Q: What does GGA-PBE give for RbYTe2 in P63/mmc?
A: The D_calc is 4.70 g/cm³, the signed distance to the hull of all other phases (positive above) is -104 meV per atom and the cohesive energy is 3.86 eV atom⁻¹.

Task: estimate the r²SCAN result for In₃Mn₂Cu₃Te₈ in C2.
Answer: D_calc 5.65 g/cm³, signed distance to the hull of all other phases (positive above) 22 meV per atom and cohesive energy 3.12 eV atom⁻¹

Task: estimate the r²SCAN result for CoFe₃LaB₄ in Pc (ISPIN = 1).
Answer: D_calc 7.17 g/cm³, cohesive energy 5.53 eV atom⁻¹ and total density of states (TDOS) at E_F 0.113 per eV per atom

Task: estimate the GGA-PBE result for Be₂LiKCl₆ in C2/c (ISPIN = 1).
Answer: D_calc 2.02 g/cm³ and cohesive energy 3.50 eV atom⁻¹

Q: What does r²SCAN give for ReU₂B₆ in Pbam?
A: The D_calc is 12.48 g/cm³, the signed distance to the hull of all other phases (positive above) is -20 meV per atom, the cohesive energy is 6.78 eV atom⁻¹ and the total density of states (TDOS) at E_F is 0.45 per eV per atom.

Task: estimate the r²SCAN+rVV10 result for HfSrTe₃ in Pnma.
Answer: D_calc 6.81 g/cm³, cohesive energy 4.58 eV atom⁻¹ and total density of states (TDOS) at E_F 0.03 per eV per atom

Task: estimate the r²SCAN+rVV10 result for KAuTe in P63/mmc.
Answer: D_calc 6.64 g/cm³, signed distance to the hull of all other phases (positive above) -46 meV per atom, cohesive energy 3.14 eV atom⁻¹ and total density of states (TDOS) at E_F 0.02 per eV per atom

Q: What does GGA-PBE give for TaCoIr4 in Amm2?
A: The D_calc is 19.32 g/cm³, the signed distance to the hull of all other phases (positive above) is 171 meV per atom, the cohesive energy is 7.37 eV atom⁻¹ and the total density of states (TDOS) at E_F is 1.18 per eV per atom.

Q: What does r²SCAN give for Mn₂Hf in P6₃/mmc (ISPIN = 1)?
A: The D_calc is 11.64 g/cm³, the cohesive energy is 4.22 eV atom⁻¹ and the total density of states (TDOS) at E_F is 1.23 per eV per atom.

Task: estimate the r²SCAN result for GaMoB in Cmcm.
Answer: D_calc 8.42 g/cm³, signed distance to the hull of all other phases (positive above) 43 meV per atom, cohesive energy 5.20 eV atom⁻¹ and total density of states (TDOS) at E_F 0.23 per eV per atom

Task: estimate the r²SCAN result for Lu4Zn15 in Pmmm.
Answer: D_calc 8.62 g/cm³, signed distance to the hull of all other phases (positive above) 51 meV per atom, cohesive energy 2.36 eV atom⁻¹ and total density of states (TDOS) at E_F 0.43 per eV per atom

Q: What does r²SCAN+U give for VCrCa₂O₆ in P2₁/c?
A: The D_calc is 4.36 g/cm³ and the signed distance to the hull of all other phases (positive above) is 40 meV per atom.

Task: estimate the r²SCAN+rVV10 result for PbAl2Te4 in P4/nbm.
Answer: D_calc 5.72 g/cm³, signed distance to the hull of all other phases (positive above) 15 meV per atom and cohesive energy 3.46 eV atom⁻¹

Task: estimate the r²SCAN+rVV10 result for PdPtAg2Cd4 in P4/mmm.
Answer: D_calc 11.44 g/cm³, signed distance to the hull of all other phases (positive above) 20 meV per atom, cohesive energy 3.03 eV atom⁻¹ and total density of states (TDOS) at E_F 0.31 per eV per atom

Task: estimate the GGA-PBE result for GdPt2Zn in Fm-3m.
Answer: D_calc 13.66 g/cm³, signed distance to the hull of all other phases (positive above) 129 meV per atom, cohesive energy 4.75 eV atom⁻¹ and total density of states (TDOS) at E_F 0.47 per eV per atom

Q: What does r²SCAN give for CuPt-ordered In₂SbAs?
A: The D_calc is 5.56 g/cm³, the signed distance to the hull of all other phases (positive above) is 29 meV per atom, the cohesive energy is 2.84 eV atom⁻¹ and the total density of states (TDOS) at E_F is 0.01 per eV per atom.